Simulation summary

At the r2SCAN level, Ni₅Si₃ [I4cm, no. 108] shows an interband ε2 (3 eV) of 9.8 and an interband ε2 (5 eV) of 9.3.

At the r²SCAN+rVV10 level, Ag₂SnSbSe₄ [I4/mmm, no. 139] shows an interband ε2 (0.5 eV) of 60, an interband ε2 (0.75 eV) of 36, an interband ε2 (1 eV) of 30, an interband ε2 (1.25 eV) of 28, an interband ε2 (1.5 eV) of 26 and an interband ε2 (2 eV) of 19.

At the r2SCAN level, Sr₃Au₄Al₇ [C2/m, no. 12] shows an interband ε2 (0.5 eV) of 73, an interband ε2 (0.75 eV) of 73, an interband ε2 (1 eV) of 51, an interband ε2 (1.25 eV) of 38, an interband ε2 (1.5 eV) of 30 and an interband ε2 (2 eV) of 20.

According to r2SCAN, HoCoSi₂ [Cmcm, no. 63] has an interband ε2 (0.5 eV) of 43, an interband ε2 (0.75 eV) of 33, an interband ε2 (1 eV) of 21, an interband ε2 (1.25 eV) of 16, an interband ε2 (1.5 eV) of 15 and an interband ε2 (2 eV) of 10.

According to r2SCAN, TiMoGa6 [P4/mmm] has an interband ε2 (0.5 eV) of 7.1, an interband ε2 (0.75 eV) of 19, an interband ε2 (1 eV) of 18, an interband ε2 (1.25 eV) of 20, an interband ε2 (1.5 eV) of 27 and an interband ε2 (2 eV) of 23.

At the r2SCAN level, NiScS₂ [P3m1, no. 156] shows an interband ε2 (0.5 eV) of 21, an interband ε2 (0.75 eV) of 7.3, an interband ε2 (1 eV) of 3.0, an interband ε2 (1.25 eV) of 0.64, an interband ε2 (1.5 eV) of 2.2 and an interband ε2 (2 eV) of 11.

At the r2SCAN level, DyRh₂Si₂ [I4/mmm, no. 139] shows an interband ε2 (3 eV) of 9.5 and an interband ε2 (5 eV) of 7.0.

According to r2SCAN, Sr₃IrIn [Pmmn, no. 59] has an interband ε2 (3 eV) of 6.3 and an interband ε2 (5 eV) of 2.8.